Simulation summary

At the rev-vdW-DF2//r²SCAN+rVV10 level, NMe3 adsorbed on amorphous SiO2 with 4.1 OH per nm² (coverage 0.69 per nm², intact) (remark: the same calculation in r2SCAN+rVV10 missed its lab check; one small patch, and a learned potential made the glass; the surface is metastable, as it has a lower form; at best metastable, as a reacted form is lower in r2SCAN+rVV10) shows an adsorption energy (negative if bound) of -0.94 eV.
According to r²SCAN+rVV10, Fe(i) in aluminium antimonide (remark: a lower state may be missing) has a unpaired electrons (charge +1) of 3, a unpaired electrons (charge 0) of 2, a unpaired electrons (charge -1) of 3, a local moment on the Fe atom (charge +1, in its PAW sphere) of 2.83 μB, a local moment on the Fe atom (charge 0, in its PAW sphere) of 2.27 μB and a local moment on the Fe atom (charge -1, in its PAW sphere) of 2.48 μB.
At the PBE0-D3(BJ)/SMD//B3LYP-D4 level, the solution reaction H2O2 + Sb(OH)2(OSb(OH)2) → Sb(OH)2(OOH) + Sb(OH)3 (solvent: water) (undissociated solutes at 1 mol L⁻¹ in pure water, no explicit solvent molecules) (remark: checked against only a few measurements) shows a Gibbs energy of reaction at 25 °C of 6.7 kJ/mol.
At the HISS level, Cl on O's site in amorphous Ga-Zn oxide (Ga:Zn = 2:1) (at an O site originally bonded to Ga at 1.84 Å, Ga at 1.88 Å, Zn at 1.96 Å, Fermi level at the conduction band minimum, against ½Cl2 and ½O2) (remark: a learned potential made the glass; not checked against measurements; one site in one model; includes a lasting rearrangement of the glass) shows a formation energy (charge -1) of 2.92 eV.
At the RPBE//rev-vdW-DF2 level, the reaction 1/2 [RuF5]2(g) + 5/8 Si2H6(g) → Ru(s) + 5/4 SiF4(g) + 15/8 H2(g) (remark: this method missed its lab check, putting depositions too far uphill) shows an electronic reaction energy of -9.40 eV, a reaction free energy with each gas at 1 bar (200 °C) of -10.49 eV, a reaction free energy with each gas at 1 bar (300 °C) of -10.70 eV and a reaction free energy with each gas at 1 bar (400 °C) of -10.91 eV.
According to r²SCAN ΔSCF on r²SCAN+rVV10 geometries, a Cl atom (bonded to P; one of 2 alike) of intact adsorbed PCl3 on clean RuAl(110) (surface coverage 1.00 nm⁻²) (remark: not checked against measurements; at best metastable, as a reacted form is lower) has a core-level Cl 2p3/2 binding-energy shift (relative to Cl bonded to P in gaseous PCl3, after adding the adsorbate-free surface's work function) of -2.73 eV, an initial-state part of the Cl 2p3/2 shift (relative to Cl bonded to P in gaseous PCl3, after adding the adsorbate-free surface's work function) of -0.17 eV and a final-state (screening) part of the Cl 2p3/2 shift (relative to Cl bonded to P in gaseous PCl3, after adding the adsorbate-free surface's work function) of -2.56 eV.
At the harmonic transition-state theory on RPBE//rev-vdW-DF2 level, the reaction Mo((CH3)3CN)2(N(CH3)2)2* → Mo((CH3)3CN)2(CH3NCH2)(N(CH3)2)* + H* on Mo/N-terminated β-Mo2N(001) (remark: the program warned about an electronic state) shows a log10 of the forward rate constant in s⁻¹ (200 °C) of 3.6, a log10 of the forward rate constant in s⁻¹ (300 °C) of 5.2, a log10 of the forward rate constant in s⁻¹ (400 °C) of 6.3, a log10 of the backward rate constant in s⁻¹ (300 °C, per site at unit coverages) of 5.0 and a log10 of the reaction probability per collision from the gas (300 °C) of -12.2.
At the r²SCAN level, Ge on Si's site in β-Si3N4 (P63/m) (charge -2) shows a Bader charge of N (mean over 3 atoms 1.7 Å from the defect's centre) of -2.15 e, a Bader charge of N (one atom 2.6 Å from the defect's centre) of -2.23 e, a Bader charge of Si (mean over 6 atoms 2.9 Å from the defect's centre) of 3.10 e, a Bader charge of N (one atom 2.9 Å from the defect's centre) of -2.33 e, a Bader charge of Si (one atom 3.6 Å from the defect's centre) of 3.09 e and a Bader charge of N (one atom 3.6 Å from the defect's centre) of -2.34 e.
At the TASK level, tetragonal yttrium dicarbide (remark: not checked against measurements) shows a ballistic conductance per area (across the (001) plane) of 0.824 ×10¹⁵ S/m², a ballistic conductance per area (across the (100) plane) of 0.619 ×10¹⁵ S/m², a ballistic conductance per area (across the (110) plane) of 0.565 ×10¹⁵ S/m², a ballistic conductance per area (across the (101) plane) of 0.680 ×10¹⁵ S/m², a ballistic conductance per area (across the (111) plane) of 0.614 ×10¹⁵ S/m² and a ballistic conductance per area (mean over all planes) of 0.679 ×10¹⁵ S/m².
At the PBE0-D3(BJ)//ωB97X-D3(BJ) level, the gas-phase dissociative ionization e⁻ + PMe2(iPr) → PMe2 + iPr⁺ + 2 e⁻ (remark: not checked against measurements) shows a thermochemical threshold energy at 0 K of 10.12 eV.
According to r²SCAN with semicore states, an O atom (bonded to 2 In and 2 Zn at 1.92 to 2.36 Å) in amorphous In-Zn oxide (In:Zn = 1:1) (defect-free, quenched sample 1) (remark: such values missed their lab check; a learned potential made the glass) has a quadrupole coupling C_Q of ¹⁷O of 2.72 MHz.
According to DFT-LDA, Zn/Ti co-substituted wurtzite AlN with cation-site fractions of 8.33% Zn and 8.33% Ti (cell and ions relaxed to zero stress, one Al40Zn4Ti4N48 SQS cell, single ferroelectric domain) (remark: not checked against measurements) has a piezoelectric constant e33 of 1.92 C/m², a piezoelectric constant e31 of -0.66 C/m², a piezoelectric constant e15 of -0.31 C/m² and a piezoelectric constant e31,f of a clamped film of -1.40 C/m².